Calculated properties

Compound, Symmetry, System, Method, (001) out-of-plane strain [%]
La2ScAlO6, I4/m, +3% biaxial strain in the (001) plane, r2SCAN meta-GGA, -1.775